{"compound": "hexagonal diamond Sn", "system": "initially P63/mmc", "method": "PBEsol", "density of states within about 0.2 eV of the Fermi level [states/eV per atom]": 0.052}